DFT results

- a-HfO₂ slab with 6.7 surface OH per nm², reaction O-H* + HfCl4 → O-HfCl3* + HCl at a full inhibitor layer of CF3C2H4SH (bound by CF3C2H4SH + OH* → C3H4SF3* + H2O; 3.3 per nm²), less one molecule per cell,, 1.19 nm² cell, gas at 10 Pa: transition-state theory on r2SCAN+rVV10 (remark: not checked against measurements; one patch of a glass that a learned potential made; with estimated vibrations) log10 of the net rate per site in s⁻¹, ignoring competing reactions (150 °C) 2.5, log10 of the net rate per site in s⁻¹, ignoring competing reactions (250 °C) 4.0, log10 of the net rate per site in s⁻¹, ignoring competing reactions (350 °C) 4.1
- bare TiN(100) slab, tricarbonyl(trimethylenemethane)ruthenium adsorbed on a full inhibitor layer of diethyl sulfide (bound by Et2S → C2H5S* + C2H5*; 2.2 per nm²), 1.78 nm² cell: transition-state theory on rev-vdW-DF2//r2SCAN+rVV10 (remark: not checked against measurements; its electronic state is in doubt; with estimated vibrations) Arrhenius activation energy of molecular desorption (250 °C) 0.80 eV, log10 of the rate constant of molecular desorption in s⁻¹ (150 °C) 9.9, log10 of the rate constant of molecular desorption in s⁻¹ (250 °C) 11.7, log10 of the rate constant of molecular desorption in s⁻¹ (350 °C) 12.9
- a-SiO₂ slab with 4.1 surface OH per nm², (1,3-cyclohexadiene)(methylcyclopentadienyl)iridium adsorbed on a full inhibitor layer of (dimethylamino)trimethylsilane (bound by SiMe3(NMe2) + H* → SiC3H9* + C2H7N; 2.8 per nm²), less one molecule per cell,, 1.45 nm² cell: ωB97M-V//r2SCAN+rVV10 (remark: not checked against measurements; one patch of a glass that a learned potential made; the slab has a lower form) molecular adsorption energy (negative if bound) -0.81 eV